r2SCAN+rVV10//rev-vdW-DF2 run on reaction Ru(C2H5)Cp(CO)2* → Ru(cyclo[CCHCHCHCH])(C2H5)(CO)2* + H* on Ru(10-15) precovered with 8.9 CO per nm², 1.69 nm² surface supercell (remark: the same calculation in rev-vdW-DF2 missed its lab check on clean surfaces' barriers; the barrier may be far too high, as the path may not begin at the reactant's lowest pose; any barrier to entering the layer is left out) finished: energy of the transition state relative to the gas-phase reactant = -2.02 eV
optB88-vdW//rev-vdW-DF2 run on dissociation of adsorbed CH3CH(CH3)OH to adsorbed CH3C(CH3)OH and H on Rh(111) with 1.9 preadsorbed acetylacetonate ligands per nm², 1.57 nm² cell, acac: acetylacetonate (remark: the same calculation in rev-vdW-DF2 missed its lab check on clean surfaces' barriers; the barrier may be too high, as the path starts above the reactants' lowest state; any barrier to entering the layer is left out) finished: energy of the transition state relative to the gas-phase reactant = 0.07 eV
rev-vdW-DF2 run on Mo((CH3)3CN)2Cl2* → Mo((CH3)3CN)2Cl* + Cl* over Mo(110) at 14.3 preadsorbed Zn per nm², 1.75 nm² surface supercell (remark: this method missed its lab check on clean surfaces' barriers) finished: energy of the transition state relative to the gas-phase reactant = -1.38 eV
r2SCAN+rVV10//rev-vdW-DF2 run on elementary step SiH3OC(CH3)(CHC(CH3)(O))* → SiH2OC(CH3)(CHC(CH3)(O))* + H* over the Ir(100) slab (remark: the same calculation in rev-vdW-DF2 missed its lab check; it probably has a faster way to split; the saddle is mainly another motion than the bond's breaking) finished: energy of the transition state relative to the gas-phase reactant = -2.45 eV
RPBE//rev-vdW-DF2 run on SiH2Cl2* dissociation to SiH2Cl* + Cl* on the Ni/Si termination of NiSi(111), Cl-precovered at 6.9 nm⁻², 1.16 nm² surface supercell finished: energy of the transition state relative to the gas-phase reactant = 2.39 eV
optB88-vdW//rev-vdW-DF2 run on reaction Ru(acac)3* → Ru(acac)2* + acac* on Al-terminated RuAl(100) precovered with 2.5 CH3 per nm², 1.61 nm² cell, acac: acetylacetonate (remark: the same calculation in rev-vdW-DF2 missed its lab check on clean surfaces' barriers; any barrier to entering the layer is left out; DFT didn't follow the whole path) finished: energy of the transition state relative to the gas-phase reactant = -3.95 eV
optB88-vdW//rev-vdW-DF2 run on the reaction Si2Cl6* → 2 SiCl3* on Si-terminated NbSi2(10-12) precovered with 16.9 Nb per nm², 1.53 nm² cell (remark: the same calculation in rev-vdW-DF2 missed its lab check on clean surfaces' barriers; the surface itself rearranges; the layer rearranges into a lower form than its reference; the layer is metastable; only an estimate, as no saddle converged; a reactant or product has no intact minimum) finished: energy of the transition state relative to the gas-phase reactant = -2.16 eV
rev-vdW-DF2 run on dissociation of adsorbed SiHCl3 into adsorbed SiCl3 and H on Br-covered, Si-terminated tetragonal MoSi2(112) (6.5 Br nm⁻²), 1.24 nm² surface supercell (remark: this method missed its lab check on clean surfaces' barriers; the layer has a lower arrangement that the search missed; the surface itself rearranges; counts from the reactant's rearranged layer; the top may be too high, as its layer is in a higher form than the reactant's) finished: energy of the transition state relative to the gas-phase reactant = 1.27 eV
rev-vdW-DF2 run on SiH3CH3(ads) → SiH2CH3(ads) + H(ads) on TiSi2(111) (C54 phase, Si termination, F precoverage 15.4 nm⁻²), 1.36 nm² surface supercell (remark: this method missed its lab check on clean surfaces' barriers; the layer has a lower arrangement that the search missed; the surface itself rearranges; counts from the reactant's rearranged layer; the top may be too high, as its layer is in a higher form than the reactant's; may include a further rebuilding of the surface) finished: energy of the transition state relative to the gas-phase reactant = 1.74 eV
RPBE//rev-vdW-DF2 run on the reaction SiH3N(CH3)2* → SiH2N(CH3)2* + H* on Ni-terminated δ-Ni2Si(100) (axes b < a < c) precovered with 13.4 Si per nm², 1.05 nm² cell (remark: the surface itself rearranges) finished: energy of the transition state relative to the gas-phase reactant = 0.65 eV
rev-vdW-DF2 run on reaction Cu(hfac)(cod)* → Cu(cod)* + hfac* on Al-terminated θ-CuAl2(001) precovered with 13.7 H per nm², 1.83 nm² cell, cod: 1,5-cyclooctadiene, hfac: hexafluoroacetylacetonate (remark: this method missed its lab check on clean surfaces' barriers; the barrier may be too high, as the path starts above the reactants' lowest state; the saddle has no imaginary mode on a rigid slab; the surface itself rearranges; the layer rearranges into a higher form than its reference, and a lower one may exist; may include a further rebuilding of the surface; any barrier to entering the layer is left out) finished: energy of the transition state relative to the gas-phase reactant = -2.53 eV